Compound & Symmetry & System & Functional & Remark & Result \\
\hline
aminated monoclinic HfO$_{2}$(001) surface carrying 3.8 μ-NH$_{2}$ and 3.8 μ-OH groups per nm² & - & etch step *Hf + *NH2 + HF(g) + H2O(g) → *Hf-F + H2O(g) + NH3(g) (HF turning NH2 into NH3, with H2O as the proton's relay), 1.06 nm² cell & r2SCAN+rVV10 & not checked against measurements; a better way to the gas may need less; the surface is metastable, as it has a lower form & highest overall barrier between any state and a later state, with the desorption step counted 1.87 eV \\
gaseous TiCl2(OtBu) & - & name: (tert-butoxo)dichlorotitanium & ωB97M-V//ωB97X-D3(BJ) & spin-contaminated & E(anion, optimized) − E(anion, neutral geometry) -0.43 eV \\
amorphous multicomponent oxide with In, Ga and Zn cations in a mole ratio of 1:1:2 & - & O atom (bonded to 2 In, 1 Ga and 1 Zn at 1.86 to 2.28 Å), defect-free, quenched sample 4 & r2SCAN with semicore states & such values missed their lab check; a learned potential made the glass & C_Q(¹⁷O) -4.03 MHz \\
(101) surface of α-cristobalite SiO$_{2}$ with a single-silanol density of 4.9 nm⁻² & - & etch step (*O)3Si(CH3) + H2O(g) → (*O)3Si(OH) + CH4(g) (H2O replacing CH3), 1.63 nm² cell & r2SCAN+rVV10 & not checked against measurements & E$_{ads}$ of the reactant (negative if bound) -0.72 eV; E$_{rxn}$ (non-interacting products minus non-interacting reactants) -1.19 eV; ΔE$_{rxn}$ from isolated reactants to adsorbed products (before desorption) -1.36 eV; energy required to desorb the volatile reaction product 0.17 eV \\
amorphous InGaZnO$_{4}$ with a low mass density of 5.53 g cm⁻³ & - & O vacancy holding one H (charge 0; as H on metal; the missing O was bonded to 3 In and 1 Zn; nearest metals In at 1.8 Å, Zn at 2.2 Å, In at 2.5 Å, In at 2.7 Å and In at 2.8 Å) & HSE06 on r2SCAN geometries & not checked against measurements; a learned potential made the glass; it may ionize in a larger cell; this form is never the stable one in HSE06 & root-mean-square width of the entire electron spin resonance spectrum arising from indium, gallium and hydrogen hyperfine interactions 282.9 mT; root-mean-square width of the entire electron spin resonance spectrum arising from indium, gallium and hydrogen hyperfine interactions (neglecting the nucleus that broadens it most) 15.9 mT; participation ratio P of the spin distribution (~170-atom cell, whole cell = 1) 0.040 \\
wurtzite-phase AlN(0001) layer between two platinum (111) contacts held at the same potential & - & 10 cation planes thick, fcc Pt strained to fit the film, abrupt single-domain model & r2SCAN+rVV10 & not checked against measurements; an electrode reconstructed & out-of-plane polarization P$_{z}$ of the film's central structure, evaluated at zero field with the nonpolar layered hexagonal phase as the reference 135.0 μC/cm²; D at the film center 135.1 μC/cm²; through-thickness strain in the middle of the film relative to bulk strained to the same in-plane lattice -0.1 % \\
cubic Cu & Fm-3m, #225 & free-standing [110] NW (diameter 0.63 nm), 7 atoms per repeat & PBEsol on rescaled r2SCAN geometries & not checked against measurements & E − E$_{bulk}$ per atom at 0 K 0.871 eV atom⁻¹; excess energy normalized by the nominal surface area at 0 K 1.95 J/m2 \\
a-WO$_{3}$ with 4.1 OH/nm² (W native oxide model) & - & tricarbonyl(trimethylenemethane)ruthenium adsorbed on a full inhibitor layer of (dimethylamino)trimethylsilane (bound by SiMe3(NMe2) + H* → SiC3H9* + C2H7N; 2.7 per nm²), less one molecule per cell,, 1.46 nm² cell & HSE06-D3(BJ)//r2SCAN+rVV10 & not checked against measurements; one patch of a glass that a learned potential made & molecular adsorption energy (negative if bound) -0.82 eV \\
OH-terminated amorphous Al$_{2}$O$_{3}$ (7.2 OH nm⁻²) & - & surface O atom (bonded to H and 2 Al; donating an H bond to O; 2.5 Å below the adsorbate-free surface's top heavy atom) beside reacted MeSO3H (split into CH3O3S (on Al) and H (on O)), coverage 0.90 per nm² & HSE06 ΔSCF on r2SCAN+rVV10 geometries & its lab check passed, but had no case like this; one small patch, and a learned potential made the glass; the surface is metastable, as it has a lower form; other products may be lower & oxygen 1s ionisation energy referred to the adsorbate-free surface's vacuum level after calibration against a single measured line 538.10 eV; O 1s core-level shift with respect to the substrate line 2.11 eV \\
gaseous Si(O)HBr⁻ & - & doublet, anion of: bromohydridooxosilicon & ωB97X-D3(BJ) & - & silicon–oxygen distance 1.552 Å; silicon–hydrogen distance 1.523 Å; silicon–bromine distance 2.376 Å; ∠Br–Si–H 97 °; ∠Br–Si–O 115 °; ∠H–Si–O 117 ° \\
Si0.5Ge0.5(100)-(2×1), with one Cl on each dimer atom & - & etch step Cl2(g) → Cl (held as an anion, near the surface but with no covalent bond to it) + Cl (on the site's own Si and its neighbour Ge), with the surface's Si-Ge (the named bond) parted (the first reaction of Cl2 near the Si-Ge dimer bond of (*Ge)(*GeCl)(*Si)SiCl), 1.22 nm² cell & r2SCAN+rVV10 & this method missed its lab check on barriers; another bond may react more easily; one random arrangement of the alloy & ΔE‡ relative to the adsorbed state 0.53 eV; transition state energy with respect to the separated reactants 0.33 eV; activation energy of the reverse reaction 0.62 eV; largest cumulative energy rise between any state and a later one on the reaction pathway 0.53 eV \\
Ru(0001) (clean surface) & - & reaction [C2H3O2]* + HfCp(NMe2)3 → NMe2* + [C2H3O2]Hf(C5H5)(NMe2)2* (HfCp(NMe2)3 = (cyclopentadienyl)tris(dimethylamido)hafnium) at a full inhibitor layer of acetic acid (bound by AcOH → C2H3O2* + ½ H2; 7.6 per nm²), less one molecule per cell,, 1.57 nm² cell, gas at 10 Pa & transition-state theory on rev-vdW-DF2//r2SCAN+rVV10 & not checked against measurements; from a constrained structure, not a true saddle; with estimated vibrations & log10(k/s⁻¹) from the adsorbed state at 250 °C -30.4 \\
4H-SiC & - & hafnium incorporated on the silicon sublattice, 4H polytype, quasi-cubic (k) Si site, neutral & HSE06 & from a small supercell, whose images affect the defect strongly & Hf self-force constant along the softest principal axis 24.9 eV/Å²; middle eigenvalue of the on-site force-constant matrix of Hf 30.4 eV/Å²; on-site force constant of Hf along the stiffest direction 30.4 eV/Å² \\
CoSi$_{2}$(111) (bare, Si-Co-Si termination) & - & full inhibitor layer of (dimethylamino)trimethylsilane (bound by SiMe3(NMe2) → SiC5H14N* + H*), 1.10 nm² cell, 2.7 molecules per nm² & rev-vdW-DF2//r2SCAN+rVV10 & r2SCAN+rVV10 missed its lab check on layers' densities and losses & reaction energy per molecule, averaged over the layer -0.69 eV; ΔE$_{rxn}$ for re-adsorbing the most weakly bound molecule -0.52 eV \\
perovskite-structured CaZrO$_{3}$ & - & (111) film at -2% biaxial strain, space group P21/c, pseudocubic axes a ≤ b ≤ c & GGA-PBEsol & not checked against measurements & cell length a 3.935 Å; b 3.984 Å; lattice constant c 3.984 Å; volume per f.u. 62.39 Å^3; mean interoctahedral B–X–B bond angle 144.3 °; largest deviation of α, β or γ from 90° 2.1 ° \\
beta-Si3N4 & P63/m & P on Si's site next to interstitial O, charge 0, spin 1/2, about Cs symmetry, nucleus: N with 3 Si at 1.73 Å, 2.8 Å from the atom with the most spin, mean of 2 alike & HSE06 & - & ¹⁴N A-tensor eigenvalue of smallest magnitude 0.29 MHz; nitrogen-14 hyperfine interaction tensor eigenvalue with the middle absolute value 0.31 MHz; largest-magnitude principal value of the ¹⁴N hyperfine tensor 3.67 MHz; core-polarization correction to the ¹⁴N Fermi-contact hyperfine coupling -0.90 MHz \\
gas-phase oxidative addition MoCp(CO)(NO) + NH3 → MoH(NH2)Cp(CO)(NO) & - & - & transition-state theory with Eckart tunneling on PBE0-D3(BJ)//ωB97X-D3(BJ) (ωB97X-V for some structures) & the same calculation in ωB97M-V missed its lab check on rates; may be far slower at low pressure; the pair may be trapped as a complex & log₁₀ of the rate coefficient in cm³ molecule⁻¹ s⁻¹ at 100 °C in the high-pressure limit -14.0; log₁₀ of the rate coefficient in cm³ molecule⁻¹ s⁻¹ at 200 °C in the high-pressure limit -13.9; log₁₀ of the rate coefficient in cm³ molecule⁻¹ s⁻¹ at 300 °C in the high-pressure limit -13.8; log₁₀ of the rate coefficient in cm³ molecule⁻¹ s⁻¹ at 400 °C in the high-pressure limit -13.7 \\
gaseous InH2(OH) & - & name: dihydrido(hydroxo)indium & binary-encounter-Bethe (BEB) theory on Hartree-Fock orbitals with an ωB97M-V threshold & not checked against measurements & total electron ionization cross section at 12 eV 0.162 Å²; total electron ionization cross section at 15 eV 0.887 Å²; total electron ionization cross section at 20 eV 2.27 Å²; total electron ionization cross section at 30 eV 4.13 Å²; total electron ionization cross section at 50 eV 5.93 Å²; total electron ionization cross section at 70 eV 6.46 Å² \\
Al on Ti's site in a stack of monoclinic HfO2(001) between Ti3AlC(001) electrodes & - & in the electrode's outer plane at interface 1, at a site bonded to 4 Al + 1 C + 1 O, 7.5×10¹³ per cm² & LAK & one site in one model; unstable Bader basins & net atomic charge of Al from Bader analysis 1.62 e \\
anatase-type TiO$_{2}$ & - & (101) film at 0% biaxial strain, space group I41/amd & GGA-PBEsol & not checked against measurements & ΔE$_{strain}$ relative to the unstrained structure 0.0 meV per formula unit; average biaxial stress (+ tensile, − compressive) 0.0 GPa \\
tetragonal P42/nmc Hf$_{0.5}$Zr$_{0.5}$O$_{2}$ with Ge substituting 6.25% of the cations & - & clamped to the polar phase's (111) plane at +1% biaxial strain, in its own lowest orientation, one quasi-random Hf15Zr15Ge2O64 cell & GGA-PBEsol & not checked against measurements; the tetragonal cell is distorted, and is tetragonal only on average & mean electronic dielectric constant 5.27 \\
amorphous multicomponent oxide with In, Ga and Zn cations in a mole ratio of 10:1:1 & - & H atom (neighbours In at 1.87 Å (which has 5 O), In at 2.14 Å (4 O); nearest O at 2.56 and 2.77 Å) at an O vacancy holding one H (charge 0; as H on metal; the missing O was bonded to 3 In; nearest metals In at 2.1 Å, In at 2.1 Å, In at 3.1 Å, In at 3.7 Å and Ga at 3.7 Å) & r²SCAN & not checked against measurements; a learned potential made the glass; it may ionize in a larger cell; this form is never the stable one in HSE06 & isotropic hyperfine constant A$_{iso}$ of ¹H 13.7 MHz; ¹H hyperfine coupling tensor principal component (smallest in magnitude) 13.0 MHz; ¹H hyperfine interaction along the principal axis of second-strongest coupling 13.3 MHz; ¹H HFCC (largest-magnitude principal component) 14.7 MHz \\
chd adsorbed on Ir(111) & - & chd: 1,3-cyclohexadiene & rev-vdW-DF2 & - & shortest C-Ir distance (adsorbate C, surface Ir) 2.15 Å; longest C-C bond length in the adsorbate 1.52 Å \\
separation of Si(NH$_{2}$)⁺ into Si⁺ and NH$_{2}$ fragments in vacuum & - & - & ωB97M-V//ωB97X-D3(BJ) & not checked against measurements & fragmentation energy at 0 K 5.70 eV \\